crystal & space group & method & ΔH$_{f}$ [eV per atom] \\
\hline
Pt8Au & Immm & r²SCAN & 0.03 \\
Ti$_{6}$Nb$_{2}$Al & #12 & r²SCAN & -0.06 \\
ZrW2B4 & Immm & r²SCAN & -0.62 \\
LiCu$_{2}$TaSe$_{4}$ & #111 & r²SCAN+rVV10 & -0.75 \\
Ba2VS4 & I4/mmm & r²SCAN & -1.82 \\
CsSc$_{5}$S$_{8}$ & #12 & r²SCAN & -2.17 \\
LiTlNbCl$_{6}$ & #163 & r²SCAN+rVV10 & -1.61 \\
RbGaTe$_{2}$ & #140 & r²SCAN+rVV10 & -0.85 \\